Simulation summary

- cubic NaMgLaAg (space group F4̄3m, no. 216): PET-MAD-S 1.6 (machine-learned potential) volume 27 Å³/atom
- rhombohedral Cd₅S₂SeTe₂ (space group R3m, no. 160): PET-OMat-S (machine-learned potential) bulk modulus 42 GPa
- IrWO4 (space group I41md): r2SCAN (remark: doubtful) density of states within about 0.4 eV of the Fermi level 0.126 states/eV per atom, largest spin moment on one atom 0.585 μB
- tetragonal Cs₂SrCdBi₂ (space group P4̄m2, no. 115), constrained to the Cs₂SrMgBi₂ lattice: HSE06 (remark: without LO-TO splitting) top optical phonon 136 cm-1
- rhombohedral RbYTe₂ (space group R3̄m, no. 166): HLE17 mean electron mass 0.71 m_e
- trigonal Ga₉NAs₈ (space group P31m, no. 157), under biaxial strain of +1.6% in the (101̄0) plane: r2SCAN (remark: doubtful: differences from other cells or methods may come from unequal k-meshes, smearings or other settings; without LO-TO splitting) top optical phonon 456 cm-1
- tetragonal AgCd₂AlTe₄ (space group I4̄2m, no. 121), pressure: 4.5 GPa: LDA volume 29 Å³/atom
- rhombohedral LiLu₂NbO₆ (space group R3, no. 146): r2SCAN lattice constant a 5.444 Å, lattice constant c 14.77 Å, density 7.172 g/cm³, mean distance to the nearest neighbour 2.005 Å
- tetragonal RbVSe₂ (space group I4̄m2, no. 119): r2SCAN volume 29 Å³/atom
- monoclinic WMo₅ (space group C2/m, no. 12): PET-OMat-S (machine-learned potential) volume 16 Å³/atom
- tetragonal Y₂AgPt₅P₂ (space group I4mm, no. 107): PBEsol bulk modulus 173 GPa
- orthorhombic Mn₃Ni₂ (space group Immm, no. 71): optB86b-vdW density of states within about 0.2 eV of the Fermi level 1.626 states/eV per atom, largest spin moment on one atom 0.000 μB